DFT (PBEsol) predicts that LaBN₂ (#166) (-2.25% biaxial strain in the (10-10) plane) has a lowest optical phonon at the zone centre (negative if imaginary) of 215.0 cm⁻¹, a mean lattice thermal conductivity at 300 K of 13.25 W/(m K), a lattice thermal conductivity across the c axis at 300 K of 13.99 W/(m K), a lattice thermal conductivity along the c axis at 300 K of 11.77 W/(m K) and a mean lattice thermal conductivity at 300 K with a single isotope of each element of 13.28 W/(m K).
SOGGA gives InCu (P63/mmc) (at 10 GPa) a lowest optical phonon at the zone centre (negative if imaginary) of 129.3 cm⁻¹.